Calculated properties

r2SCAN predicts that Y3GaN (No. 221) has a compression modulus of 95 GPa. HSE06 predicts that Ba2MgAs2 (No. 14) has a theoretical lowest direct bandgap of 2.07 eV and a theoretical electronic band gap E_g with SOC included of 2.00 eV. r2SCAN gives Ca6Ag2Zn (No. 69) a compression modulus of 28 GPa. r²SCAN+rVV10 gives KPbSnBr6 (No. 163) an E_form of -1.08 eV per atom. r²SCAN+rVV10 gives BaAg2ThI8 (P-1) a volume per atom of 42.4 Å³/atom. r2SCAN gives K3EuF7 (No. 8) a VB effective density of states at 300 K of 1.2e+21 per cm³, a ΔE to next VB (same spin) of 0.01 eV and an energy separation between the spin-up and spin-down valence-band maxima of 0.10 eV. r2SCAN gives Ca6Si2Sb (Immm) a (ρλ)_max (worst transport axis) of 120 ×10⁻¹⁶ Ω m². r2SCAN gives SrBi3Ru4O14 (No. 5) a per-atom electron population of the occupied O(2p) states of 4.9 and a normalized first moment of the occupied O 2p projected density of states about E_F of -4.34 eV. r²SCAN+U predicts that Bi6CoO8(SO4)2 (No. 5) has a site-resolved magnetic moment (Co) of 2.51 μB. r2SCAN gives BaRhP (No. 64) a mean Bader atomic volume of barium of 27.5 Å³, a mean Bader atomic volume of rhodium of 23.1 Å³ and a mean Bader atomic volume of phosphorus of 23.2 Å³. r2SCAN gives Th2Os2Si2C (C2/m) an Os–C nearest-neighbor distance of 1.91 angstrom, an Os–Si nearest-neighbor distance of 2.42 angstrom and a Th–C nearest-neighbor distance of 2.75 angstrom. r2SCAN predicts that FrPu2F8 (No. 12) has a saturation magnetic polarisation J_s of 0.57 T and a DOS spin polarization at E_F of 100 %. r²SCAN+rVV10 shifted to the HSE06 gap gives Rb3TbHo2Se6 (No. 12) (remark: 4f levels left out) a direct absorption onset at α = 1 μm⁻¹ of 3.51 eV, a theoretical absorption onset energy minus bandgap of 0.81 eV, a direct absorption onset at α = 10 μm⁻¹ of 3.59 eV, a linear absorption coefficient (direct transitions, 589 nm) of 0.00 per μm and an ideal PCE at 0.5 μm absorber thickness (direct transitions only) of 0.9 %. r2SCAN gives ZrTiTe (No. 62) a (ρλ)_max (worst transport axis) of 38.5 ×10⁻¹⁶ Ω m². r2SCAN gives Ba2Au7Ge (No. 115) an Au–Au nearest-neighbor distance of 2.66 angstrom, an Au–Ge nearest-neighbor distance of 2.66 angstrom and a Ba–Au nearest-neighbor distance of 3.50 angstrom. r2SCAN gives Y3Zn9In2 (No. 71) a compression modulus of 79 GPa.